{"formula": "the reaction CH3CH2CH* → CH3CH2C* + H* on Sc/Si-terminated ScSi(010) (axes c < a < b)", "xc": "RPBE//rev-vdW-DF2", "remark": "not checked against measurements; the program warned about an electronic state", "reaction energy with each species adsorbed separately [eV]": -0.20}
{"formula": "amorphous Al2O3 film surface with an areal OH density of 7.2/nm²", "case": "reaction O-H* + Mo(PhEt)2 → O-Mo(PhEt)(PhEt·H)* (Mo(PhEt)2 = bis(ethylbenzene)molybdenum) at a full inhibitor layer of acetic acid (bound by AcOH + OH* → C2H3O2* + H2O; 5.4 per nm²), lateral cell area: 1.11 nm²", "xc": "r2SCAN+rVV10", "remark": "not checked against measurements; a spectator ligand has slipped on or left its metal; one patch of a glass that a learned potential made; the reference layer relaxed to a lower form; the slab has a lower form", "ΔE_r for forming the adsorbed products from the non-interacting reactants [eV]": 2.41}
{"formula": "bare Ru(10-10)", "case": "reaction SiMe3(NMe2) → SiMe3* + NMe2* (SiMe3(NMe2) = (dimethylamino)trimethylsilane), 0.92 nm² cell", "xc": "rev-vdW-DF2//r2SCAN+rVV10", "remark": "not checked against measurements; its electronic state is in doubt; r2SCAN+rVV10's magnetism here may be an artefact", "ΔE_r for forming the adsorbed products from the non-interacting reactants [eV]": -1.81}
{"formula": "bare C54-TiSi2(001)", "case": "reaction [CH3O]* + Hf(NMe2)4 → NMe2* + [CH3O]Hf(NMe2)3 (Hf(NMe2)4 = tetrakis(dimethylamido)hafnium) at a full inhibitor layer of trimethoxy(propyl)silane (bound by Si(nPr)(OMe)3 → SiC5H13O2* + CH3O*; 1.3 per nm²), 1.57 nm² cell", "xc": "optB88-vdW//r2SCAN+rVV10", "remark": "not checked against measurements; the separated products may be too high; the slab has a lower form", "ΔE, separated reactants → separated products [eV]": 0.37}